Computed values

formula  space group  case  functional  electron work function [eV]
PtSc  -  (110) slab, thickness t ≈ 14 Å  HSE06  3.6
ordered Ba0.5Sr0.5CuSi  No. 164  (11-20) face, thickness t = 4.1 Å  SG4  2.7